Computed values

reactant complex of the gas-phase protolysis Rh(acac)(cod) + (CH3)2NNH2 → Rh(CH3N(CH3)NH)(cod) + Hacac, singlet; Hacac: acetylacetone (enol), acac: acetylacetonate, cod: 1,5-cyclooctadiene
functional: ωB97X-D3(BJ)
H-O distance (bond that the reaction forms): 2.15 Å
H-O Mayer bond order (bond that the reaction forms): 0.02

reaction Ru(cymene)(tmm)* → Ru(tmm)* + cymene* on Ru(0001) precovered with 5.0 H per nm², 1.59 nm² cell, cymene: p-cymene, tmm: trimethylenemethane
functional: RPBE//rev-vdW-DF2
remark: the search may have missed a lower arrangement of the layer; any barrier to entering the layer is left out; the saddle is mainly another motion than the bond's breaking
energy of the transition state relative to the gas-phase reactant: 1.98 eV

(101) surface of α-cristobalite SiO2 with a single-silanol density of 4.9 nm⁻², C atom (in C12H14Y; bonded to H, 2 C and Y; one of 8 alike) of the adsorbed product of the step O-H* + Y(MeCp)3 → O-Y(MeCp)2* + MeCpH, coverage 0.61 per nm²
functional: HSE06 ΔSCF on r²SCAN+rVV10 geometries
remark: its lab check passed, but had no case like this; the product may have lower forms
core-level C 1s binding energy (from the vacuum level of the adsorbate-free surface, calibrated to one measured line): 289.22 eV

Ge dangling bond (backed by two Si and one Ge) with added OH near the interface of SiO2 on relaxed Si0.75Ge0.25(001), 0.9 Å into the Si0.75Ge0.25 from interface 1
functional: r²SCAN
remark: one site in one model; shallow levels aren't counted; a lower structure may be missing
stable charge across the gap of Si0.75Ge0.25: 0.00 e